H₂S on unpassivated, bare Mo(110), coverage 0.89 per nm², intact by rev-vdW-DF2 (remark: the same calculation in r2SCAN+rVV10 missed its lab check; at best metastable, as a reacted form is lower in r2SCAN+rVV10) => Ead (negative values indicate attraction to the surface) -1.22 eV
adsorbed N₂O on a fluorinated α-Al₂O₃ (0001) surface carrying 15.3 bridging F atoms per nm², coverage 0.73 per nm², intact by HSE06-D3//r²SCAN+rVV10 (remark: not checked against measurements) => Ead (negative values indicate attraction to the surface) -0.18 eV
BCl₃ adsorbed on TiN(111) with a full monolayer of NH at the next N lattice sites, coverage 1.08 per nm², intact by r²SCAN+rVV10 (remark: not checked against measurements; an idealized termination) => Ead (negative values indicate attraction to the surface) -1.02 eV
SiH₄ on defective single-layer MoS₂ (unsupported), with 1 in 16 S sites of the top S layer vacant, coverage 0.72 per nm², intact by ωB97M-V//r²SCAN+rVV10 (remark: not checked against measurements) => Ead (negative values indicate attraction to the surface) -0.23 eV